DFT results

Task: estimate the HSE06 (relaxed in HSE06) result for amorphous InGaZnO₄ containing an O_i defect (at a site where it rests at charge 0 as a peroxide ion, with O bonded to Ga at 1.96 Å, Zn at 2.07 Å, In at 2.38 Å, and O bonded to Ga at 2.05 Å, Ga at 2.12 Å, In at 2.38 Å) (remark: a learned potential made the glass; not checked against measurements, and a related check on crystals missed; the RPA puts such levels lower in energy; one site in one model; includes a lasting rearrangement of the glass).
Answer: (0/-2) level's depth below the conduction band minimum 1.12 eV